First-principles data

[r2SCAN+SOC] V2HfH4 in I41/a, tetragonal, r2SCAN-relaxed structure: areal ballistic conductance for transport normal to the (001) plane = 0.405 ×10¹⁵ S/m², areal ballistic conductance for transport normal to the (100) plane = 0.536 ×10¹⁵ S/m², areal ballistic conductance for transport normal to the (110) plane = 0.529 ×10¹⁵ S/m², areal ballistic conductance for transport normal to the (101) plane = 0.531 ×10¹⁵ S/m², areal ballistic conductance for transport normal to the (111) plane = 0.533 ×10¹⁵ S/m²
[transition-state theory on HSE06-D3(BJ)//r2SCAN+rVV10] bare a-HfO2, reaction [C2H6N]* + MoCl5 → Cl* + [C2H6N]MoCl4* at a full inhibitor layer of (dimethylamino)trimethylsilane (bound by SiMe3(NMe2) → SiC3H9* + C2H6N*; 0.8 per nm²), supercell area 1.19 nm², p_gas = 10 Pa (remark: not checked against measurements; from a constrained structure, not a true saddle; one patch of a glass that a learned potential made; the true top may be higher; with estimated vibrations): log10 of the net turnover frequency in s⁻¹ at 250 °C, neglecting competing reactions = -7.7, log10 of the net turnover frequency in s⁻¹ at 400 °C, neglecting competing reactions = -3.1, log10 of the net turnover frequency in s⁻¹ at 550 °C, neglecting competing reactions = -0.4
[DFT (r2SCAN)] Mg at the coincidence interface of Cu(111) with β-Si3N4(0001), most stable site, one solute atom per 0.50 nm², matched at 9:1 surface cells, rotated by 0°, Si3N4 strained by -0.3% and -0.3% (remark: an idealized interface, with no sites tried inside the Si3N4): solute-to-nearest-N distance for the Mg solute = 2.03 Å, solute-to-nearest-Cu distance for the Mg solute = 2.53 Å, solute-to-nearest-Si distance for the Mg solute = 2.80 Å, atoms-in-molecules (AIM) charge of the Mg solute atom = 1.63 e, Voronoi volume of the Mg solute = 13.7 Å³
[RPBE ΔSCF on r2SCAN+rVV10 geometries] gaseous germanium tetrachloride (GeCl4), Cl atom (bonded to Ge; one of 4 alike), isolated molecule: chlorine 2p3/2 ionisation energy referred to the vacuum level and calibrated against one measured line = 206.41 eV, Cl 2p3/2 XPS chemical shift referenced to the Cl atom bonded to H in the free HCl molecule = -0.98 eV
[transition-state theory on HSE06-D3(BJ)//r2SCAN+rVV10] SiOCH model surface of methylated a-SiO2 (2.8 Si-CH3/nm², 1.4 OH/nm²), (diethylamino)trimethylsilane adsorbed, surface cell area 1.45 nm² (remark: not checked against measurements; one patch of a glass that a learned potential made; the slab may have a lower form): Arrhenius parameter E_a of molecular desorption at 250 °C = 0.83 eV, log10[k_des,mol (s⁻¹)] at 150 °C = 9.0, log10[k_des,mol (s⁻¹)] at 250 °C = 10.9, log10[k_des,mol (s⁻¹)] at 350 °C = 12.1, log10[k_des,mol (s⁻¹)] at 450 °C = 13.0
[transition-state theory on rev-vdW-DF2//r2SCAN+rVV10] model ruthenium native oxide, disordered RuO2 on Ru(0001), OH density 3.8 per nm², reaction HfCl4 → HfCl3* + Cl*, supercell area 1.57 nm², p_gas = 10 Pa (remark: this method missed its lab check on sticking probabilities; a structure isn't fully relaxed; from a constrained structure, not a true saddle; its electronic state is in doubt; one patch of a glass that a learned potential made; with estimated vibrations): log k_b (base 10, backward reaction, s⁻¹) at 250 °C = 8.3
[rev-vdW-DF2] the reaction HCOO* → CO2* + H* on Ir(111) (remark: not checked against measurements): reaction energy for separately adsorbed reactants and products = 0.20 eV
[DFT (r2SCAN)] amorphous In-Ga-Zn-O (In:Ga:Zn = 1:3:6), O atom (neighbours Ga at 1.87 Å (which has 4 O), Ga at 1.97 Å (5 O), Ga at 2.01 Å (5 O); 3.34 Å from the defect) at an O vacancy (charge +1; the missing O was bonded to 1 In, 1 Ga and 2 Zn; nearest metals Zn at 1.8 Å, Zn at 1.9 Å, Ga at 2.3 Å, In at 2.5 Å and Zn at 2.8 Å) (remark: a learned potential made the glass; this form is never the stable one in HSE06): s-like net spin within the atom's PAW radius = 0.005 electrons, l = 1 projected spin population in the atom's PAW augmentation sphere = 0.037 electrons
[transition-state theory on r2SCAN+rVV10 (no better than guessing on published processes)] H-terminated Si(100)-(2×1) (one H per dimer atom) vs. a-SiO2 (4.1 OH/nm²), initial uptake of (1,3-cyclohexadiene)(p-cymene)ruthenium with no inhibitor, precursor gas at 10 Pa (remark: this method missed its lab check on sticking probabilities; first steps on ideal surfaces, not a film's selectivity; one patch of a glass that a learned potential made; the limits are for a further step that takes 1 s or no time; the slab has a lower form; this approach missed its lab check on selectivity; uptake on H-terminated Si is rough; uptake on SiO2 may be too low): log10(uptake rate on H-terminated Si / uptake rate on SiO2) at 150 °C (lower bound) = -13.4, log10(uptake rate on H-terminated Si / uptake rate on SiO2) at 250 °C (lower bound) = -10.5, log10(uptake rate on H-terminated Si / uptake rate on SiO2) at 350 °C (lower bound) = -8.7, upper limit of the log10 uptake rate ratio, H-terminated Si vs. SiO2, at 150 °C = -1.9, upper limit of the log10 uptake rate ratio, H-terminated Si vs. SiO2, at 250 °C = 1.3, upper limit of the log10 uptake rate ratio, H-terminated Si vs. SiO2, at 350 °C = 3.5
[transition-state theory on rev-vdW-DF2//r2SCAN+rVV10 (no better than guessing on published processes)] bare Ru(0001) versus amorphous Si2N2O with 1.7 NH2, 3.4 OH and 3.4 NH per nm², initial uptake of RuO4 with no inhibitor, precursor gas at 10 Pa (remark: this method missed its lab check on sticking probabilities; first steps on ideal surfaces, not a film's selectivity; one patch of a glass that a learned potential made; the limits are for a further step that takes 1 s or no time; the slab has a lower form; this approach missed its lab check on selectivity; uptake on Ru(0001) may be too high): lower bound on log10(r_uptake on Ru(0001) / r_uptake on Si2N2O) at 150 °C = 10.5, lower bound on log10(r_uptake on Ru(0001) / r_uptake on Si2N2O) at 250 °C = 9.2, lower bound on log10(r_uptake on Ru(0001) / r_uptake on Si2N2O) at 350 °C = 8.3, upper limit of the log10 uptake-rate ratio Ru(0001)/Si2N2O at 150 °C = 21.2, upper limit of the log10 uptake-rate ratio Ru(0001)/Si2N2O at 250 °C = 20.5, upper limit of the log10 uptake-rate ratio Ru(0001)/Si2N2O at 350 °C = 19.9
[LAK on r2SCAN geometries] amorphous InGaZnO4 (a-InGaZnO4), In atom (neighbours O at 2.02, 2.08, 2.13, 2.25 and 2.30 Å; nearest metal Zn at 2.98 Å; 5.04 Å from the defect) at an O vacancy (charge +1; the missing O was bonded to 1 In, 1 Ga and 1 Zn; nearest metals Ga at 1.9 Å, Zn at 2.3 Å, In at 2.5 Å, Zn at 3.2 Å and In at 3.4 Å) (remark: not checked against measurements; a learned potential made the glass; it may ionize in a larger cell; the isotropic part lacks core polarization; this form is never the stable one in HSE06): isotropic hyperfine parameter a for In-115 = 234 MHz, smallest-magnitude eigenvalue of the In-115 hyperfine matrix = 229 MHz, middle eigenvalue of the In-115 hyperfine matrix (ordered by magnitude) = 229 MHz, principal ¹¹⁵In hyperfine coupling constant of greatest magnitude = 243 MHz
[ωB97M-V//ωB97X-D3(BJ)] gaseous MoHF4⁻, anion of: tetrafluorohydridomolybdenum: spin multiplicity of the lowest electronic state = 3
[a mean-field microkinetic model on optB88-vdW//rev-vdW-DF2 (worse than guessing on published processes)] thermal ALD of Rh on Rh(111) from Rh(C2H4)2Cp, then (CH3)3CNH2, doses: 10 Pa for 2 s then 100 Pa for 10 s, with 5 s purges (remark: this model missed its lab check; the model has no sink for the precursor's carbon, so any that stays limits growth; no growth of Rh, with solid C favoured; that may be false, as this functional puts deposition too far uphill): net GPC (Rh, 100 °C) = 0.00 atoms/nm², net GPC (Rh, 200 °C) = 0.00 atoms/nm², net GPC (Rh, 300 °C) = 0.00 atoms/nm², net GPC (Rh, 400 °C) = 0.00 atoms/nm²
[DFT (PBEsol)] Σ7 (321)[-111] symmetric tilt grain boundary in rock-salt TaC (remark: not checked against measurements): interfacial energy of the grain boundary = 2.640 J/m²
[r2SCAN with a full core hole] amorphous Ga2O3 (a-Ga2O3), O atom (of a hydroxyl; neighbours Ga at 2.01 Å (which has 5 O), Ga at 2.07 Å (5 O); H at 0.974 Å; 0.97 Å from the defect) at interstitial H (charge +1; as a hydroxyl; nearest metals Ga at 2.5 Å, Ga at 2.6 Å, Ga at 2.6 Å, Ga at 3.2 Å and Ga at 3.3 Å), broadened by 1 eV, energy scale aligned to the experimental peak of ZnO (remark: such values missed their lab check; a learned potential made the glass): O K-edge absorption onset at a cross section of 0.25 Mb = 533.82 eV, O K-edge absorption centroid position in the 528–548 eV window = 539.29 eV, 1st peak energy in O K-XANES (of 2 peaks) = 536.1 eV, O K-edge photoabsorption peak location (no. 2 of 2) = 540.5 eV
[CCSD(T)//ωB97X-D3(BJ)] gas-phase dissociative ionization e⁻ + SiCpH3 → SiCpH2⁺ + H + 2 e⁻ (remark: not checked against measurements): reaction threshold energy from thermochemistry at 0 K = 10.06 eV
[harmonic transition-state theory on RPBE//rev-vdW-DF2] surface reaction MoCl5(ads) + SiI3(ads) → MoCl4(ads) + SiClI3(ads) on Si-terminated tetragonal MoSi2(112) (remark: an adsorbate has partly split; close to its periodic image, so may depend on the cell's size; a much lower path may exist; only an estimate, as no saddle converged; further bonds break past the saddle): log10 of the site-normalized backward rate constant in s⁻¹ at unit coverages, 300 °C = -7.2
[transition-state theory on optB88-vdW//r2SCAN+rVV10] clean (111) surface of copper, reaction HfI4 → HfI3* + I* at a full inhibitor layer of pyridine (bound by pyridine → C5H4N* + ½ H2; 4.7 per nm²), supercell area 1.48 nm², p_gas = 10 Pa (remark: not checked against measurements; the inhibitors move aside, over an unknown barrier; with estimated vibrations): Arrhenius activation energy of the surface reaction starting from the adsorbed state at 250 °C = 1.19 eV, common logarithm of the forward reaction rate coefficient (per second, from the adsorbed state) at 250 °C = 1.3, log k_b (base 10, backward reaction, s⁻¹) at 250 °C = 10.9, log10 of the forward turnover frequency in s⁻¹ at 250 °C, neglecting the reverse reaction = -6.3
[rev-vdW-DF2] 3L-MoSe2 with AbA/CaC/AbA stacking order, stacking written from the bottom layer up, anion sites capitalized (remark: not checked against measurements): atom-averaged electrostatic potential of layer 2 minus that of layer 1 (counting from the bottom) = 61.0 mV, atom-averaged electrostatic potential of layer 3 minus that of layer 2 (counting from the bottom) = -61.0 mV
[CCSD(T)//ωB97X-D3(BJ)] the gas-phase dissociative ionization e⁻ + CoClBr → CoBr⁺ + Cl + 2 e⁻ (remark: not checked against measurements): reaction threshold energy from thermochemistry at 0 K = 12.81 eV
[ωB97M(2)//PBE0-D3(BJ)] gas-phase reaction Zr(SiCl3)(NMe2)3 → Zr(NMe2)3 + SiCl3 (remark: not checked against measurements): bond dissociation enthalpy at 298 K = 330.8 kJ mol⁻¹
[HSE06 (relaxed in HSE06)] fluorine incorporated in place of oxygen in an amorphous oxide of In, Ga and Zn in the atomic ratio 2:1:2, oxygen position formerly bound to one zinc (1.97 Å) and two indium atoms (2.04, 2.09 Å) (remark: a learned potential made the glass; not checked against measurements; one site in one model): E_c − ε(+/−) = -1.43 eV
[ωB97M-V//PBE0-D3(BJ)] gaseous WOCl2 (remark: a ground state's spin is unsure): spin multiplicity (2S + 1) of the lowest-energy spin state = 3
[RPBE//rev-vdW-DF2] Si(CH3)2(OC(CF3)(CHC(CF3)(O))) adsorbed on the Ru(0001) surface (remark: the same calculation in rev-vdW-DF2 missed its lab check): formation energy referenced to gas-phase CH4, SiH4, H2O, HF and H2 = 11.43 eV
[a collision-limit estimate on r2SCAN-D4//PBE0-D3(BJ)] the gas-phase reaction Ag(hfac)(PF3) → Ag(hfac) + PF3, hfac: hexafluoroacetylacetonato (remark: not checked against measurements): log10 of the upper-bound first-order rate constant (s⁻¹) in the high-pressure limit at 200 °C = 4.0, log10 of the upper-bound first-order rate constant (s⁻¹) in the high-pressure limit at 300 °C = 6.5, log10 of the upper-bound first-order rate constant (s⁻¹) in the high-pressure limit at 400 °C = 8.2
[RPBE//r2SCAN+rVV10] β-ZrF4(100), reaction Zr(CH3)3* + F* → Zr vacancy + ZrF(CH3)3(g) at a top Zr atom (originally bonded to 6 F), 1.54 nm² cell (remark: not checked against measurements): desorption energy of the volatile etch product = -0.48 eV
[ωB97M-V//ωB97X-D3(BJ)] gaseous GePhCl2, name: dichloro(phenyl)germanium (remark: not checked against measurements): adiabatic electron affinity = 3.08 eV
[rev-vdW-DF2] reaction cyclo[CH2CH2CH2CH2CH]* → cyclo[CH2CH2CH2CHCH]* + H* on Si-terminated C49-TiSi2(021) (axes a < c < b) (remark: this method missed its lab check; the barrier may be too low, as DFT didn't follow the whole path): activation barrier relative to the adsorbed reactant = 1.45 eV
[RPBE + defect scattering theory] AlRu in Pm-3m, cubic, substitutional phosphorus on the ruthenium site (PRu) (remark: not checked against measurements): specific residual resistivity (dilute limit) = 9.99 μΩ cm per at.%
[PBE0-D3(BJ)] gas-phase reaction NbBr5 + H2O → NbBr4(OH) + HBr: absolute value of the TS imaginary frequency = 490 1/cm, d(O-H) of the breaking bond in the transition state = 1.440 Å, d(Nb-Br) of the breaking bond in the transition state = 3.052 Å, Br···H separation in the TS structure for the nascent bond = 1.547 Å, Nb···O separation in the TS structure for the nascent bond = 2.012 Å
[r2SCAN+rVV10] OH/O-terminated TiN(111), the O filling every site of the would-be next N layer, molecular adsorption, coverage 1.08 nm⁻² (remark: an idealized termination; a bond of the surface opens): E_def(surface) = 1.67 eV, E_def(adsorbate) = 0.01 eV, adsorbate-surface interaction energy relative to the deformed fragments = -5.55 eV, nonlocal correlation contribution to the adsorption energy (dispersion) = 0.03 eV, change in zero-point energy upon adsorption = 0.10 eV, ω_max of the adsorbate (harmonic) = 3863 1/cm
[DFT (r2SCAN)] Si-alloyed polar Pca2₁ Hf0.5Zr0.5O2 with Si on 6.25% of cation sites, in-plane lattice fixed to the polar phase's (001) plane at 0% biaxial strain, most stable orientation of this phase, one Hf15Zr15Si2O64 special quasirandom structure (remark: not checked against measurements): shortest axis of the pseudocubic unit cell = 5.034 Å, intermediate pseudocubic lattice parameter = 5.042 Å, largest of the three pseudocubic cell lengths = 5.320 Å